DFT results

With r2SCAN+rVV10, we obtain for the reaction O-H* + AlMe2(OiPr) → O-AlMe(OiPr)* + CH4 (AlMe2(OiPr) = isopropoxodimethylaluminium) at a full inhibitor layer of bis(dimethylamino)dimethylsilane (bound by SiMe2(NMe2)2 + H* → SiC4H12N* + C2H7N; 1.8 per nm²), less one molecule per cell, on non-crystalline Al2O3 with 7.2 surface OH groups per square nanometer (simulation cell cross-section 1.11 nm²) (remark: one patch of a glass that a learned potential made; the slab has a lower form) a QTAIM charge of the reacting Al atom at the transition state of 2.48 e and a QTAIM charge of the reacting C atom at the transition state of -0.68 e.